Simulation summary

At the B3LYP-D4/C-PCM level, the first intermediate in the aqueous oxidation of the Si-B bond of SiH2(OH)-BH3⁻ (a cluster model of boron-doped silicon) by H2SO5 (3 further explicit waters, etchant at 1 mol/L, its parts already together, multistep oxidation; at this point: with the bond whole) shows a Si-B distance (bond to the leaving group) of 2.214 Å.